Within DFT (r2SCAN), ScMg2Si2 (P4/mbm) is found to have a density of 2.63 g/cm^3, a formation energy with respect to competing phases of 121 meV per atom, a cohesive energy of 3.71 eV atom⁻¹ and a D(EF) of 0.26 per eV per atom.

Within r2SCAN+rVV10, against HSE06's band edges, Ni substituting for Cu in AlMg2CuTe4 (Pc) is found to have a donor ionization energy of 1.97 eV, an acceptor ionization energy of 1.93 eV, a deepest defect transition level, from the nearer of the VBM and CBM of 0.66 eV, a peak position of the acceptor luminescence band of 1.72 eV and a classical barrier for nonradiative carrier capture of 3.64 eV.

Within DFT (r2SCAN), the (110) surface of BaZrO2Te (P4mm) is found to have an ionization potential of 4.95 eV.

Within hybrid DFT (HSE06), SnZn5S6 (C2/m) is found to have a calculated min. direct gap of 2.87 eV.

Nb12Ta7N20 (P63/mmc) was studied in DFT (r2SCAN), where its density equals 10.41 g/cm^3, its formation energy with respect to competing phases equals 41 meV per atom, its cohesive energy equals 7.16 eV atom⁻¹ and its D(EF) equals 0.19 per eV per atom.

The (0001) surface of palladium(IV) oxide (PdO2) (P-3m1) was studied in r2SCAN+rVV10, where its ionization potential equals 7.74 eV.

ordered Ta0.5Nb0.5N (P-6) was studied in DFT (r2SCAN), where its density equals 11.00 g/cm^3, its formation energy with respect to competing phases equals -1 meV per atom, its cohesive energy equals 7.35 eV atom⁻¹ and its D(EF) equals 0.11 per eV per atom.

Within DFT (r2SCAN), PtNi3ScLa3 (Pmm2) is found to have a formation energy from the elements of -0.51 eV atom⁻¹.

Be4BCl3F8 (Amm2) was studied in r2SCAN+rVV10, where its hole self-trapping energy equals 0.56 eV and its self-trapped hole level depth equals 1.79 eV.

Experimentally, In (I4/mmm) has a work function of 4.1 eV. Within DFT (r2SCAN), the (101) surface of indium metal (In) (I4/mmm) is found to have an E_vac − EF of 3.91 eV.

TiMnGe (Pnma) was studied in DFT (r2SCAN), where its density equals 6.42 g/cm^3, its cohesive energy equals 4.48 eV atom⁻¹ and its D(EF) equals 0.219 per eV per atom.

CaBa2B2N4 (C2/m) was studied in hybrid DFT (HSE06), where its calculated electronic band gap equals 3.28 eV.

Within the study of a defect (r2SCAN, against HSE06's band edges, with one trapped carrier's self-interaction removed), Zn substituting for In in cubic indium sesquioxide is found to have an E_form (mid-gap Fermi level, growth conditions favoring the defect) of 1.88 eV.

NbCsOF4 (C2) was studied in G0W0@r2SCAN, where its calculated Eg^QP (G₀W₀) equals 7.99 eV.

Ir2SrP2 (P3221) was studied in r2SCAN+rVV10, where its volume equals 18.4 Å³/atom.

Within DFT (r2SCAN), Ga3AlTa2Sb2O16 (P2) is found to have a volume of 10.5 Å³/atom.